First-principles data

V₃Cr₅ in Im-3m | MN15-L | theoretical E_gap 0.00 eV
Ba₆Ni₅S₁₅ in R32 | HSEsol (remark: doubtful: a missing or small moment may come from starting with too little spin, or none) | theoretical E_gap 0.00 eV
Sr₃MnN₃ in P6₃/m, alternating spin-up and spin-down (0001) planes | r2SCAN | theoretical E_gap 0.00 eV
InGaPSb in P222₁, +3% (001) biaxial strain | HSE06 (remark: doubtful: the run may have ended in a false, metastable or unconverged electronic or spin state) | theoretical E_gap 0.00 eV
Co₃CuNi₄ in Cm, +3% (001) biaxial strain | r2SCAN | theoretical E_gap 0.00 eV
UAl3 in Pm-3m, +2.25% uniaxial strain along [001], other dimensions held | PBEsol (remark: not the ground state) | theoretical E_gap 0.00 eV [experimental value: unstrained UAl3 (Pm-3m): band gap 0 eV (a metal, no gap)]
W₃Ag₂Ni in P4/mmm, in the W₃Ir₂Ni lattice | HSE06 | theoretical E_gap 0.00 eV
Ge₂S₅ in C2/m | BLYP | theoretical E_gap 1.27 eV